sudburyite (PdSb) [P63/mmc], (10-10) surface, 7.0 Å film
functional: PBE
mean density of states in a window of roughly ±0.2 eV centred on E_F: 0.918 states/eV per atom

ZrSeTe [P3m1, #156], sheet, number of layers: 3
functional: LDA (VWN)
mean density of states in a window of roughly ±0.2 eV centred on E_F: 0.263 states/eV per atom